First-principles data

reaction Al(CH3)* → Al* + CH3* on Al-terminated Al3Ti(110) precovered with 10.7 C per nm², 1.4 nm² cell
functional: rev-vdW-DF2
remark: this method missed its lab check on clean surfaces' barriers; the surface itself rearranges; the layer has a lower arrangement that the search missed; the saddle has no imaginary mode on a rigid slab; may include a further rebuilding of the surface
transition-state energy relative to the adsorbed reactant: 0.66 eV

the reaction SiCl4* → SiCl3* + Cl* on Si-terminated MnP-type RhSi(011) (axes b < a < c) precovered with 3.8 PF3 per nm², 1.58 nm² cell
functional: rev-vdW-DF2
remark: this method missed its lab check on clean surfaces' barriers
transition-state energy relative to the adsorbed reactant: 1.33 eV
ETS relative to the gas-phase reactant: 0.91 eV
transition-state energy relative to that on the clean surface, both referenced to the gas phase: 0.47 eV

reaction Mo(N(CH3)2)4* → Mo(N(CH3)2)3* + N(CH3)2* on Si-terminated tetragonal MoSi2(112) precovered with 3.6 N(CH3)2 per nm², 1.65 nm² cell
functional: optB88-vdW//rev-vdW-DF2
remark: the same calculation in rev-vdW-DF2 missed its lab check on clean surfaces' barriers
transition-state energy relative to the adsorbed reactant: 1.50 eV
ETS relative to the gas-phase reactant: 0.53 eV

reaction Hf(N(CH3)2)2(NH3)* → Hf(HN(CH3)2)(N(CH3)2)(NH2)* on Hf/N-terminated HfN(100)
functional: optB88-vdW//rev-vdW-DF2
remark: the same calculation in rev-vdW-DF2 missed its lab check; further bonds break past the saddle
transition-state energy relative to the adsorbed reactant: 0.99 eV

the reaction SiIN(C(CH3)(NCH3))(CH3)* → Me-amd* + SiI* on Sc/Si-terminated ScSi(010) (axes c < a < b), Me-amd: N,N'-dimethylacetamidinate
functional: r2SCAN+rVV10//rev-vdW-DF2
remark: the same calculation in rev-vdW-DF2 missed its lab check; the path may rise further; the barrier may be far too high, as the path may not begin at the reactant's lowest pose; only an estimate, as no saddle converged; further bonds break past the saddle
transition-state energy relative to the adsorbed reactant: 1.32 eV

the reaction CHCOH* → CCOH* + H* on Al/Cu-terminated η2-CuAl(001) (axes b < c < a)
functional: r2SCAN+rVV10//rev-vdW-DF2
remark: the same calculation in rev-vdW-DF2 missed its lab check
transition-state energy relative to the adsorbed reactant: 1.40 eV
ETS relative to the gas-phase reactant: -1.25 eV

reaction Al(acac)Cl* → Al(acac)* + Cl* on Al-terminated NiAl(100), acac: acetylacetonate
functional: r2SCAN+rVV10//rev-vdW-DF2
remark: the same calculation in rev-vdW-DF2 missed its lab check; an earlier saddle may be higher
transition-state energy relative to the adsorbed reactant: 0.78 eV

reaction RuCp2* → Ru(Cp)* + (Cp)* on Ru(10-15) precovered with 8.9 NH per nm², 1.69 nm² cell
functional: RPBE//rev-vdW-DF2
remark: the reactant is unbound in this method, so this means little
transition-state energy relative to the adsorbed reactant: 3.57 eV

reaction Si(CH3)3(OCH(CH2N(CH3)2)(CH3))* → Si(CH3)2(OCH(CH2N(CH3)2)(CH3))* + CH3* on Cu(111)
functional: RPBE//rev-vdW-DF2
remark: the reactant is unbound in this method, so this means little
transition-state energy relative to the adsorbed reactant: 2.61 eV

the reaction NH2NH* → NH2N* + H* on Pt(111)
functional: rev-vdW-DF2
remark: this method missed its lab check
transition-state energy relative to the adsorbed reactant: 1.30 eV

reaction CN* → C* + N* on Ir(211) precovered with 3.7 CHC per nm², 1.09 nm² cell
functional: r2SCAN+rVV10//rev-vdW-DF2
remark: the same calculation in rev-vdW-DF2 missed its lab check on clean surfaces' barriers; the barrier may be far too high, as the path may not begin at the reactant's lowest pose; the layer rearranges into a higher form than its reference, and a lower one may exist; the search may have missed a lower arrangement of the layer
transition-state energy relative to the adsorbed reactant: 2.16 eV
reverse reaction barrier with respect to separately adsorbed products: 1.58 eV
transition-state energy relative to that on the clean surface, both referenced to the gas phase: 1.48 eV

decomposition of (CH3)3CNH2* into CH3C(CH2)(CH3)NH2* and H* over Rh(111) with MeCp preadsorbed at 1.9 × 10¹⁴ cm⁻², 1.57 nm² cell
functional: r2SCAN+rVV10//rev-vdW-DF2
remark: the same calculation in rev-vdW-DF2 missed its lab check on clean surfaces' barriers; the slab's lower magnetic state isn't used
transition-state energy relative to the adsorbed reactant: 0.78 eV